Simulation summary

Within r²SCAN, a (110) film of CrZn4 (about 13 Å thick ({210} on the underlying cubic axes)) is found to have a work function of 4.1 eV.

the (10-10) Sc3RuPt2 surface [P-3m1, trigonal] (slab thickness = 3.9 Å) was studied in GAM, where its work function equals 3.5 eV.

A (110) film of La4Sc (about 8 Å thick ({100} on the underlying cubic axes)) was studied in PBEsol, where its work function equals 3.0 eV.

the (001) Mg2Ir3Zn6 surface [C2/m, monoclinic] (slab thickness = 9.5 Å) was studied in optB86b-vdW, where its work function equals 4.1 eV.